Simulation summary

PBEsol run on CaH4O2Br2 in #12 (remark: without LO-TO splitting) finished: maximum zone-center phonon frequency (no LO-TO splitting) = 3415 1/cm
HSE06 run on ordered Si0.5Sn0.5 in #156 finished: theoretical bandgap = 0.89 eV
HISS run on Ni12AlP3 in #123, external pressure of 12 GPa finished: V/N = 9.8 Å³ per atom
r²SCAN+D3(BJ) run on C6H10S2 in P21/c, +0.75% biaxial strain in the (001) plane finished: theoretical bandgap = 3.71 eV
r²SCAN run on V6RhGa in #200, ε_biax = -0.75% in the (110) plane finished: V/N = 13.3 Å³ per atom
PBEsol run on NbSiC2 in R3m finished: V/N = 12.1 Å³ per atom
rMS-RPBEl run on YFeNi4 in #216 finished: DOS within ~0.2 eV of EF = 0.910 states/eV per atom, spin polarisation near the Fermi level = -71.85 %, maximum local spin moment = 3.213 μB
HSE06 run on CsMg4SbBi2 in #123 finished: bulk modulus B = 21 GPa